First-principles data

DFT-PBEsol run on SrTaP2O8 (C2/m) finished: shortest distance from P to its first shell of neighbours = 1.508 Å, longest distance from P to its first shell of neighbours = 1.565 Å
r²SCAN+D3(BJ) run on elemental phosphorus (P) (P2/m, monoclinic) finished: shortest distance from P to its first shell of neighbours = 2.208 Å, longest distance from P to its first shell of neighbours = 2.248 Å
DFT-r2SCAN run on monoclinic nickel diphosphide finished: shortest distance from P to its first shell of neighbours = 2.193 Å, longest distance from P to its first shell of neighbours = 2.222 Å